Q: What does DFT-r2SCAN give for the (v_Al–N_i) defect complex in AlZr (Cmcm, #63) (in a hole beside the vacant site) (remark: not checked against measurements)?
A: The formation energy relative to that of off-center N on Al's site is -0.13 eV, the formation energy relative to that of N's most stable site (extreme Zr-rich limit, where a native defect costs no energy) is 0.93 eV, the formation energy relative to that of N's most stable site (extreme Al-rich limit, where a native defect costs no energy) is 2.26 eV and the formation energy relative to that of N's most stable site (chemical potentials midway between their two extremes) is 1.59 eV.